Formula  Space group  Theory  Remark  Result
gittinsite (CaZrSi2O7)  -  DFT (r2SCAN)  signs depend on the cell's orientation  e14 0.59 C/m²; e16 0.43 C/m²; e21 0.05 C/m²; e22 -0.12 C/m²; e23 -0.25 C/m²; e25 0.07 C/m²
BaHgS2  Pmc21  r²SCAN+rVV10 and r²SCAN  -  most intense Raman peak 310 cm-1; area % of the strongest Raman peak 32; absolute Raman efficiency of the dominant peak 2700 ×10⁻⁹ per cm per sr; total Raman efficiency S_tot 8400 ×10⁻⁹ per cm per sr; average high-frequency dielectric constant ε_∞ 6.12